Formula; Case; Method; Remark; Result
formation of surface-bound CH2CCHCHCHCHCC from adsorbed cyclo[CCCH2CCHCHCHCH] on the Si termination of PtSi(011) (lattice constants b < a < c); -; optB88-vdW//rev-vdW-DF2; not checked against measurements; reaction energy with each species adsorbed separately -0.41 eV
reaction Ru(dmbd)(CO)3* → Ru(dmbd)(CO)2* + CO* on Ru(10-15); dmbd: 2,3-dimethylbutadiene; rev-vdW-DF2; "this method puts whole depositions too far uphill; a bond is so stretched that an adsorbate may be little more than its pieces"; reaction energy with each species adsorbed separately -1.85 eV
elementary step C5H6* → C5H5* + H* on the Co/Si-terminated (100) surface of CoSi; -; rev-vdW-DF2; not checked against measurements; reaction energy with each species adsorbed separately 0.14 eV
hydrogenated amorphous silicon carbonitride (SiCN:H) with 39% H (modelled as Si36N22C28H54); reaction Si-N + CH3OH → Si-OCH3 + H-N of one molecule with one Si-N bond, at one 1.76 Å bond picked as typical, with the attacked Si bonded to 4 N, and the leaving N to 1 H and 2 Si at angles of 112° and 113° to the bond; r2SCAN+rVV10; "this method missed its lab check on reaction energies; the glass is a bond-switching model; other bonds change too"; ΔrE relative to the infinitely separated molecule and glass, negative if exoergic 1.01 eV
the reaction Al(C2H5)2(Cp)* → Al(C2H5)2* + (Cp)* on Al-terminated Al3Ta(110); -; RPBE//rev-vdW-DF2; this method puts whole depositions too far uphill; reaction energy with each species adsorbed separately -0.77 eV
amorphous Si3N4 with 4.3 NH2 and 4.3 NH per nm²; "reaction N-H* + HfCp(NMe2)3 → N-Hf(C5H5)(NMe2)2* + HNMe2 (HfCp(NMe2)3 = (cyclopentadienyl)tris(dimethylamido)hafnium) at a full inhibitor layer of methanesulfonic acid (bound by MeSO3H + NH2* → CH3SO3* + NH3; 3.4 per nm²), less one molecule per cell,, 1.16 nm² cell"; HSE06-D3(BJ)//r2SCAN+rVV10; "not checked against measurements; its edge-sharing tetrahedra may be unusually reactive; one patch of a glass that a learned potential made; the slab has a lower form"; overall reaction energy, separated reactants to separated products 0.08 eV
clean (110) surface of tungsten; "reaction toluidine → C7H8N* + H* (by N-H scission; toluidine = p-toluidine), A = 1.13 nm² per cell"; optB88-vdW//r2SCAN+rVV10; not checked against measurements; ΔEr for forming the adsorbed products from the non-interacting reactants, with the surface annealed -3.25 eV
surface reaction SiF3CH3_ads → CH3_ads + SiF3_ads at the Ni/Si-terminated (111) surface of NiSi; -; r2SCAN+rVV10//rev-vdW-DF2; not checked against measurements; reaction energy with each species adsorbed separately -1.14 eV
the reaction AlH3F* + TiF3* → TiHF3* + AlH2F* on Al-terminated Al3Ti(110); -; RPBE//rev-vdW-DF2; this method puts whole depositions too far uphill; reaction energy with each species adsorbed separately -0.66 eV
clean (111) surface of copper; "reaction Hf(MeCp)2Me(OMe) → C14H19HfO* + H* (by C-H scission; Hf(MeCp)2Me(OMe) = methoxo(methyl)bis(methylcyclopentadienyl)hafnium), A = 1.48 nm² per cell"; r2SCAN+rVV10; not checked against measurements; ΔEr for forming the adsorbed products from the non-interacting reactants, with the surface annealed -1.23 eV
amorphous Ta2O5 with 4.7 OH/nm²; reaction HfCp(NMe2)3 → Hf(C5H5)(NMe2)2* + NMe2* (HfCp(NMe2)3 = (cyclopentadienyl)tris(dimethylamido)hafnium), A = 1.27 nm² per cell; ωB97M-V//r2SCAN+rVV10; "not checked against measurements; one patch of a glass that a learned potential made; the slab has a lower form"; energy of the adsorbed products relative to the separated reactants -2.14 eV
InGaZnO4 (amorphous); reaction Ga-O + H2 → Ga-H + H-O of one molecule with one Ga-O bond, site-averaged over 3 representative bonds; r2SCAN+rVV10; "this method missed its lab check on reaction energies; a learned potential made the glass; the search is unsure in glasses with a metal; reducing the cations instead may be far more favourable; at some sites the attacked bond doesn't fully break"; ΔrE relative to the infinitely separated molecule and glass, negative if exoergic 0.92 eV
reaction TiCpCl2* → TiCl2* + (Cp)* on Si-terminated C49-TiSi2(021) (axes a < c < b); -; r2SCAN+rVV10//rev-vdW-DF2; "this method puts whole depositions too far uphill; the surface itself rearranges"; reaction energy with each species adsorbed separately 1.34 eV
hydrogenated amorphous silicon carbide (a-SiC:H, 42 at.% H, Si40C44H60 cell); reaction Si-Si + H2 → Si-H + H-Si of one molecule with one Si-Si bond, one site selected for a low-lying transition state, d(Si–Si) = 2.4 Å, attacked Si with 3 C and 1 Si neighbors, leaving Si with 3 C and 1 Si, ∠ at the latter = 96°, 101° and 118° from this bond; r2SCAN+rVV10; "this method missed its lab check on reaction energies; the glass is a bond-switching model"; ΔrE relative to the infinitely separated molecule and glass, negative if exoergic 0.33 eV
amorphous SiO2 with 4.1 OH/nm²; "reaction O-H* + HfCp2Me2 → O-Hf(C5H5)2Me* + CH4 (HfCp2Me2 = bis(cyclopentadienyl)dimethylhafnium) at a full inhibitor layer of butylphosphonic acid (bound by BuPO3H2 + OH* → PC4H10O3* + H2O; 3.4 per nm²), less one molecule per cell,, A = 1.45 nm² per cell"; optB88-vdW//r2SCAN+rVV10; "not checked against measurements; a spectator ligand has slipped on or left its metal; one patch of a glass that a learned potential made; the slab has a lower form"; "energy of the adsorbed products relative to the separated reactants -1.25 eV; overall reaction energy, separated reactants to separated products -1.50 eV"
clean (111) surface of platinum; "reaction [C4H9S]* + HfCl4 → Cl* + [C4H9S]HfCl3 at a full inhibitor layer of butanethiol (bound by BuSH → C4H9S* + ½ H2; 5.4 per nm²), less one molecule per cell,, A = 1.67 nm² per cell"; rev-vdW-DF2//r2SCAN+rVV10; not checked against measurements; overall reaction energy, separated reactants to separated products 0.94 eV
Si(100) 2×1 with both atoms of every dimer bearing one H; "etch step (*Ge)(*Si)(*SiH)SiH + H(g) → (*Ge)(*Si)SiH2 + *SiH• (H• breaking the Si-Si dimer bond; Ge in place of one of the site's Si neighbours), surface area of 1.18 nm² per cell"; ωB97M-V//r2SCAN+rVV10 with a CCSD(T) cluster correction; not checked against measurements; ΔE from the separated reactants to the product -1.24 eV
the reaction star-C4* → CCC* + C* on Ir(211); star-C4: three bare carbon atoms around a fourth; rev-vdW-DF2; "not checked against measurements; the surface itself rearranges"; reaction energy with each species adsorbed separately -0.87 eV
the reaction SiOC(CF3)(CHC(CF3)(O))* → hfac* + Si* on Rh(211); hfac: hexafluoroacetylacetonate; RPBE//rev-vdW-DF2; not checked against measurements; reaction energy with each species adsorbed separately 0.58 eV
amorphous TiO2 with 4.1 OH/nm²; "reaction O-[C3H9Si]* + Ru(EtCp)2 → O-Ru(EtCp)* + [C3H9Si]EtCp (Ru(EtCp)2 = bis(ethylcyclopentadienyl)ruthenium) at a full inhibitor layer of (dimethylamino)trimethylsilane (bound by SiMe3(NMe2) + H* → SiC3H9* + C2H7N; 3.4 per nm²), A = 1.46 nm² per cell"; HSE06-D3(BJ)//r2SCAN+rVV10; "not checked against measurements; one patch of a glass that a learned potential made"; "energy of the adsorbed products relative to the separated reactants 2.81 eV; overall reaction energy, separated reactants to separated products 3.69 eV"
AlN (amorphous); reaction Al-N + NH3 → Al-NH2 + H-N of one molecule with one Al-N bond, at one 1.86 Å bond picked for a low product, with the attacked Al bonded to 4 N, and the leaving N to 4 Al at angles of 94°, 101° and 139° to the bond; r2SCAN+rVV10; "this method missed its lab check on reaction energies; a learned potential made the glass; other bonds change too; the search is unsure in glasses with a metal; the attacked bond doesn't fully break; includes a lasting rearrangement of the glass"; ΔrE relative to the infinitely separated molecule and glass, negative if exoergic -0.77 eV
AlH3Cl(ads) → AlH2Cl(ads) + H(ads) on Al-terminated γ-TiAl(110); -; optB88-vdW//rev-vdW-DF2; "this method puts whole depositions too far uphill; a bond is so stretched that an adsorbate may be little more than its pieces"; reaction energy with each species adsorbed separately -0.25 eV
the reaction MoO(CH2CHCH2)* → Mo(CH2CHCH2)* + O* on Mo(321); -; rev-vdW-DF2; this method puts whole depositions too far uphill; reaction energy with each species adsorbed separately -0.17 eV
RuCl4* → RuCl3* + Cl* on Ru/Si-terminated RuSi(110) with the CsCl structure; -; optB88-vdW//rev-vdW-DF2; this method puts whole depositions too far uphill; reaction energy with each species adsorbed separately 0.02 eV